At the r²SCAN+rVV10 level, the reaction Si(nBu)(OH)3 → C4H11O3Si* + H* (by O-H scission; Si(nBu)(OH)3 = butyltrihydroxysilane) on a-HfO<sub>2</sub> with an OH site density of 6.7 sites/nm² (1.19 nm² cell) (remark: one patch of a glass that a learned potential made; other bonds change too; the product is barely a minimum) shows a length of the new H-O bond in the product of 1.06 Å and a length of the new O-Hf bond in the product of 2.35 Å.

According to r²SCAN+rVV10, the reaction C3H9Si* + H2 → C3H10Si + H* at a full inhibitor layer of (dimethylamino)trimethylsilane (bound by SiMe3(NMe2) + H* → SiC3H9* + C2H7N; 2.7 per nm²) on amorphous WO<sub>3</sub> with an OH density of 4.1 nm⁻², as a model of native W oxide (1.46 nm² cell) (remark: one patch of a glass that a learned potential made) has a length of the new H-O bond in the product of 0.97 Å.